DFT results

Q: What does r2SCAN ΔSCF on r2SCAN+rVV10 geometries give for a C atom (in CH3; bonded to 3 H, and to Si of the surface) of reacted HfCp2Me2 (split into C11H13Hf (on O) and CH3 (on Si)) on dried amorphous SiO2 substrate with exposed, strained silicon sites and 1.4 × 10¹⁴ free OH groups per cm² (adsorbed at a surface density of 0.69 × 10¹⁴ per cm²) (remark: not checked against measurements; one small patch, and a learned potential made the glass; the surface is metastable, as it has a lower form; other products may be lower)?
A: The core-level C 1s binding-energy shift (relative to C bonded to 3 H and Hf in gaseous HfCp2Me2) is 1.56 eV, the initial-state part of the C 1s shift (relative to C bonded to 3 H and Hf in gaseous HfCp2Me2) is 1.57 eV and the final-state (screening) part of the C 1s shift (relative to C bonded to 3 H and Hf in gaseous HfCp2Me2) is -0.01 eV.